Calculated properties

crystal & case & method & remark & result \\
\hline
sapphire (Al2O3) & Be_Al defect, charge +2, spin 3/2, about C3 symmetry, nucleus: Al with 6 O at 1.85 to 1.97 Å, 1.92 Å from the atom with the most spin, mean of 3 alike & HSE06 & the sign means little, as η is near 1 & quadrupole coupling eQVzz/h of ²⁷Al -3.13 MHz; field-gradient asymmetry η 0.98 \\
wurtzite AlN & Ir_Al defect, charge 0, spin 1, about C3v symmetry, nucleus: Al with 4 N at 1.85 to 1.89 Å, 3.16 Å from the atom with the most spin, mean of 6 alike & r2SCAN on HSE06 geometries & - & quadrupole coupling eQVzz/h of ²⁷Al -2.81 MHz; net spin on the atom (in its Voronoi cell) 0.019 electrons \\